First-principles data

Within r2SCAN, harmonic, WSrBa2O6 (C2/m) is found to have a lowest zone-center optical phonon frequency from r2SCAN (imaginary modes shown as negative) of 59 1/cm, a highest optical phonon frequency at the Gamma point calculated with r2SCAN without LO/TO splitting of 813 1/cm, a lowest r2SCAN vibrational frequency among modes that double the unit cell (negative for an imaginary mode) of -21 1/cm, a r2SCAN most negative phonon frequency (0 if no imaginary modes) of -21 1/cm and a r²SCAN maximum phonon frequency ω_max of 814 1/cm.
Rh2NaO4H (P-3m1) was studied in r2SCAN, harmonic, where its lowest zone-center optical phonon frequency from r2SCAN (imaginary modes shown as negative) equals 62 1/cm, its highest optical phonon frequency at the Gamma point calculated with r2SCAN without LO/TO splitting equals 1374 1/cm, its lowest r2SCAN vibrational frequency among modes that double the unit cell (negative for an imaginary mode) equals -626 1/cm, its r2SCAN most negative phonon frequency (0 if no imaginary modes) equals -721 1/cm and its r²SCAN maximum phonon frequency ω_max equals 1681 1/cm.
Within r2SCAN, harmonic, Co3Pa3Sb4 (I-43d) (element: Sb) is found to have a lowest zone-center optical phonon frequency from r2SCAN (imaginary modes shown as negative) of 74 1/cm, a highest optical phonon frequency at the Gamma point calculated with r2SCAN without LO/TO splitting of 235 1/cm, a lowest r2SCAN vibrational frequency among modes that double the unit cell (negative for an imaginary mode) of 52 1/cm, a r2SCAN most negative phonon frequency (0 if no imaginary modes) of 0 1/cm, a r²SCAN maximum phonon frequency ω_max of 238 1/cm and a mode-averaged phonon frequency ω_avg from the r2SCAN meta-GGA of 140 1/cm.
PtLiH2 (R-3m) was studied in r2SCAN, harmonic, where its lowest zone-center optical phonon frequency from r2SCAN (imaginary modes shown as negative) equals 290 1/cm, its highest optical phonon frequency at the Gamma point calculated with r2SCAN without LO/TO splitting equals 2237 1/cm, its lowest r2SCAN vibrational frequency among modes that double the unit cell (negative for an imaginary mode) equals 63 1/cm, its r2SCAN most negative phonon frequency (0 if no imaginary modes) equals 0 1/cm, its r²SCAN maximum phonon frequency ω_max equals 2238 1/cm and its mode-averaged phonon frequency ω_avg from the r2SCAN meta-GGA equals 762 1/cm.